| formula | symmetry | case | functional | result |
|---|---|---|---|---|
| Mg2LaNbO6 | No. 146 | - | GGA-PBEsol | softest optical mode frequency at q = 0 (negative if unstable) 112.6 1/cm; mean high-frequency relative permittivity 4.568; directionally averaged long-wavelength refractive index 2.137; birefringence Δn (ne − no) -0.090 |
| SiTe2 | No. 72 | - | DFT-LDA | softest optical mode frequency at q = 0 (negative if unstable) 47.47 1/cm |
| TiFeNiAl | No. 216 | +1.5% (001) biaxial strain | GGA-PBEsol | softest optical mode frequency at q = 0 (negative if unstable) 210.6 1/cm |
| AgGa2AsSe2 | No. 119 | - | r²SCAN | softest optical mode frequency at q = 0 (negative if unstable) 33.99 1/cm |